Calculated properties

1. L10 PdNi (space group P4/mmm): MACE-MPA-0 (machine-learned potential) E_f 0.03 eV per atom
2. YSc2In2N5 (space group #107): DFT (PBEsol) E_f -1.09 eV per atom
3. CaZn3F8 (space group #221): PBE+D3(BJ) (remark: doubtful: it includes the strain energy of another functional's geometry) E_f -2.59 eV per atom
4. MgAl2O4 spinel (space group #227): DFT (PBE) E_f -2.93 eV per atom; vs experiment: formation enthalpy = -2299.1 kJ/mol (298.15 K, oxide melt solution calorimetry)
5. Ti2NbN3 (space group #139): PET-MAD-S 1.6 (machine-learned potential) E_f -1.70 eV per atom
6. TiPt2TeSSe4, sheet: rSCAN (remark: doubtful: it includes the strain energy of another functional's geometry) E_f -0.61 eV per atom
7. Hf6ZrN7 (space group #12): DFT-LDA (remark: doubtful: it includes the strain energy of another functional's geometry) E_f -2.13 eV per atom
8. layered α-LiAlO2: revPBE (remark: doubtful: it includes the strain energy of another functional's geometry) E_f -2.61 eV per atom; vs experiment: LiAlO2 (phase not stated): formation enthalpy = -284.5 kcal/mol
9. ZnSnBr6 (space group R3), sheet, 1 layer: PBE+D3 E_f -0.86 eV per atom
10. HfZrCN (space group #11): SevenNet-0 (machine-learned potential) E_f -1.41 eV per atom
11. Hf2VC3 (space group #71): DFT (PBEsol) E_f -0.71 eV per atom
12. chalcopyrite CuGaSe2 (space group #122): DFT (PBE) (remark: doubtful: it includes the strain energy of another functional's geometry) E_f -0.44 eV per atom; vs experiment: formation enthalpy = -316.6 kJ/mol